Calculated properties

HfO2/SiO2 on Si0.5Ge0.5(001) strained to Si, Si atom (bonded to 3 Ge at 2.36 to 2.38 Å and 1 Si at 2.38 Å; 5.5 Å from the defect's centre; 6.0 Å into the Si0.5Ge0.5 from the Si0.5Ge0.5/SiO2 interface at the channel's upper face) at interstitial H (charge +1; 8.1 Å into the Si0.5Ge0.5 from the Si0.5Ge0.5/SiO2 interface at the channel's lower face) in a stack; HSE (remark: one small model of the interface; the alloy is an ordered stand-in; includes a wider rearrangement of the stack; atoms move off their sites); intrinsic-atomic-orbital (IAO) charge of Si (ground state) 0.07 e
4H-SiC(11-20)/SiO2 interface structure, added Si atom (bonded to 3 C at 1.88 to 1.95 Å and 1 Si at 2.58 Å; 2.6 Å into the 4H-SiC from the interface) at Si on C's site (charge +2; 2.6 Å into the 4H-SiC from the interface) in a stack; HSE (remark: one small model of the interface; includes a wider rearrangement of the stack; atoms move off their sites); intrinsic-atomic-orbital (IAO) charge of Si (ground state) 0.72 e
HfO2 with an interfacial layer of SiO2 on Si0.75Ge0.25(001) strained to match silicon, Si atom (bonded to 1 F at 1.68 Å, 1 O at 1.69 Å, 2 Si at 2.47 to 2.61 Å and 1 Ge at 2.47 Å; bonded to the added F; 0.1 Å into the amorphous SiO2 from the Si0.75Ge0.25/SiO2 interface at the channel's upper face) at an O vacancy with added F (charge -1; 0.6 Å into the amorphous SiO2 from the Si0.75Ge0.25/SiO2 interface at the channel's upper face) in a stack; HSE (remark: one small model of the interface; the alloy is an ordered stand-in); intrinsic-atomic-orbital (IAO) charge of Si (ground state) 0.93 e
SiO2 on Si(001) (model 3), Si atom (bonded to 1 H at 1.49 Å and 3 Si at 2.27 to 2.36 Å; bonded to the added H; 2.0 Å into the Si from the interface) at a Si vacancy with added 2 H (charge +2; 2.9 Å into the Si from the interface) in a stack; HSE (remark: one small model of the interface; atoms move off their sites); intrinsic-atomic-orbital (IAO) charge of Si (ground state) 0.02 e
heteroepitaxial Si0.5Ge0.5 on Si(001) constrained to the substrate's in-plane lattice constant, Si atom (bonded to 2 Si at 2.35 to 2.61 Å and 2 Ge at 2.40 to 2.48 Å; 2.0 Å from the defect's centre; 4.6 Å into the Si0.5Ge0.5 from the interface) at a Si vacancy (charge -2; 3.5 Å into the Si0.5Ge0.5 from the interface) in a stack; HSE (remark: one small model of the interface); intrinsic-atomic-orbital (IAO) charge of Si (ground state) -0.01 e
Si4O5N2 on Si(001), Si atom (bonded to 1 O at 1.59 Å and 3 Si at 2.35 to 2.36 Å; bonded to the added O; 0.9 Å into the Si from the interface) at a Si dangling bond (backed by three Si, a model of the Pb1 centre) with added O (charge -1; 0.2 Å into the Si from the interface) in a stack; HSE (remark: one small model of the interface); intrinsic-atomic-orbital (IAO) charge of Si (ground state) 0.57 e
a-HfO2/a-SiO2 stack, Si atom (bonded to 4 O at 1.61 to 1.66 Å; bonded to the added O; 0.9 Å into the amorphous SiO2 from the interface) at interstitial O (charge -2; 0.3 Å into the amorphous SiO2 from the interface) in a stack; HSE (remark: one small model of the interface; includes a wider rearrangement of the stack; atoms move off their sites); intrinsic-atomic-orbital (IAO) charge of Si (ground state) 1.79 e